{"compound": "hexagonal SiC", "space_group": "P6_3mc", "system": "Ge_Si at the Si core of the basal-plane 30° Shockley partial dislocation, 4H polytype, Burgers vector 1/3⟨1-100⟩, line along ⟨11-20⟩, glide plane (0001), core structure: glide set, with its core atoms paired along the line, one defect per 12.3 Å of line", "method": "HSE06 on r2SCAN geometries", "remark": "the same calculation in r2SCAN missed its lab check in Si", "dislocation binding energy for a Fermi level 0.72 eV above the valence band maximum, positive if attractive [eV]": 0.15, "dislocation binding energy for a Fermi level 2.96 eV above the valence band maximum, positive if attractive [eV]": 0.14}
{"compound": "cubic BAs", "space_group": "F-43m", "system": "lithium interstitial at the As-core 30-degree Shockley partial, Burgers vector 1/6⟨112⟩, line along ⟨110⟩, glide plane (111), core structure: glide set, with its core atoms paired along the line, one defect per 13.5 Å of line", "method": "HSE06 on r2SCAN geometries", "remark": "the same calculation in r2SCAN missed its lab check in Si; the core shifts or is rebuilt, so it depends on the defects' spacing; includes the potential of a charged line, which depends on the cell", "dislocation binding energy with the Fermi level at the middle of the band gap, positive if attractive, defect charge +1 in the bulk and -1 at the dislocation core [eV]": 0.93, "dislocation binding energy of the defect with charge +1, positive if attractive [eV]": 0.15}
{"compound": "cubic Si", "space_group": "Fd-3m", "system": "Co substituting for Si at an undissociated 60° dislocation, Burgers vector 1/2⟨110⟩, line along ⟨110⟩, glide plane (111), core structure: glide set, with a 5/7 ring and its core atoms paired along the line, one defect per 15.4 Å of line", "method": "DFT-r2SCAN", "remark": "this method missed its lab check; the clean dislocation would itself be charged", "dislocation binding energy with the Fermi level at the middle of the band gap, positive if attractive, defect charge -1 in the bulk and 0 at the dislocation core [eV]": 1.59}
{"compound": "cubic GaAs", "space_group": "F-43m", "system": "silicon on the gallium site at the undissociated screw dislocation, Burgers vector 1/2⟨110⟩, line along ⟨110⟩, core structure: glide set, reconstructed with a double period, one defect per 16.0 Å of line", "method": "DFT-r2SCAN", "remark": "this method missed its lab check in Si", "dislocation binding energy with the Fermi level at the middle of the band gap, positive if attractive, defect charge +1 in the bulk and 0 at the dislocation core [eV]": 0.30, "dislocation binding energy of the defect with charge +1, positive if attractive [eV]": 0.20}
{"compound": "cubic GaSb", "space_group": "F-43m", "system": "copper interstitial at the Sb-core 90-degree Shockley partial, Burgers vector 1/6⟨112⟩, line along ⟨110⟩, glide plane (111), core structure: glide set, with the double-period reconstruction, one defect per 17.3 Å of line", "method": "HSE06 on r2SCAN geometries", "remark": "the same calculation in r2SCAN missed its lab check in Si; the core shifts or is rebuilt, so it depends on the defects' spacing; includes the potential of a charged line, which depends on the cell; an electronic state is unsure", "dislocation binding energy for a Fermi level 0.1 eV above the valence band maximum, positive if attractive [eV]": 0.18, "dislocation binding energy for a Fermi level 0.58 eV above the valence band maximum, positive if attractive [eV]": 1.53}
{"compound": "cubic AlAs", "space_group": "F-43m", "system": "substitutional Si on the As site at the As-core 30° Shockley partial, Burgers vector 1/6⟨112⟩, line along ⟨110⟩, glide plane (111), core structure: glide set, with its core atoms paired along the line, one defect per 16.1 Å of line", "method": "DFT-r2SCAN", "remark": "this method missed its lab check in Si; includes the potential of a charged line, which depends on the cell", "dislocation binding energy of the defect with charge -1, positive if attractive [eV]": 0.90}